Calculated properties

| compound | symmetry | case | method | surface energy per unit area [J m-2] |
|---|---|---|---|---|
| Sc7Ru2Te2 | Imm2 | (011) surface | r2SCAN | 0.83 |
| Ag2CdZn3In2S8 | P1 | (010) surface | r2SCAN | 0.44 |
| monoclinic ZnTiNb$_{2}$O$_{8}$ | C2/c | (130) facet | r²SCAN+rVV10 | 1.15 |
| tetragonal Hg$_{4}$TeSe$_{2}$S | I$\bar{4}$2m | (114) facet | r²SCAN+rVV10 | 0.32 |
| Re2C | R3m | (10-14) surface | r2SCAN | 3.37 |
| monoclinic InIr$_{2}$O$_{6}$ | P2$_{1}$/m | (11$\bar{1}$) facet | r2SCAN | 1.32 |
| orthorhombic TiFe$_{2}$B$_{4}$ | Immm | (110) facet | r2SCAN | 2.43 |
| monoclinic Fe$_{5}$B$_{2}$ | C2/c | (11$\bar{3}$) facet | r²SCAN+rVV10 | 3.01 |
| orthorhombic Cu$_{2}$BS$_{3}$ | Cmc2$_{1}$ | (110) facet | r2SCAN | 0.34 |
| rhombohedral MgGe(BO$_{3}$)$_{2}$ | R$\bar{3}$ | (10$\bar{1}$7) facet | r2SCAN | 1.10 |
| cubic TaNb$_{12}$In$_{3}$ | Fm$\bar{3}$ | (311) facet | r2SCAN | 2.20 |
| monoclinic Ti$_{6}$N$_{5}$ | C2/m | (131) facet | r2SCAN | 1.64 |
| cubic Mg$_{3}$HfIr$_{4}$ | Im$\bar{3}$m | (110) facet | r2SCAN | 2.12 |
| tetragonal CaB$_{2}$C$_{2}$ | I4/mcm | (103) facet | r²SCAN+rVV10 | 1.69 |
| Ti3CSe | Cmcm | (010) surface | r2SCAN | 0.98 |
| monoclinic Sc$_{5}$ZrN$_{6}$ | C2/m | (131) facet | r2SCAN | 1.43 |